PbI2/InSe bilayer by r2SCAN+rVV10 → E_bind 9.50 meV/Å^2, interfacial distance 3.63 Å, interfacial dipole shift -0.0603 eV
Pnma GeS(001) on Pm-3m BaSnO3(110) by r2SCAN+rVV10 with HSE06 band edges → Ev(film) - Ev(substrate) 1.95 eV, Ec(film) - Ec(substrate) 1.06 eV